cubic MgYNi4 (space group F-43m) / HSEsol / calculated band gap 0.0 eV